Formula, Symmetry, Case, Functional, Remark, Magnetic moment per atom [μ_B/atom], measured
NiFe₂, #139, P = 4.5 GPa, WC, -, 1.82, -
TiOF, #166, -, DFT-PBE, -, 0.33, -
NiCoFeMn, #156, using the MnFePdNi cell parameters, DFT-PBEsol, doubtful, 0.55, "unstrained NiCoFeMn (fcc, Fm-3m): saturation moment per atom = 0.19 μB (as-cast, not at 0 K)"
CuTi, Pm-3m, on the lattice of CuZr, revPBE, doubtful, 0.49, -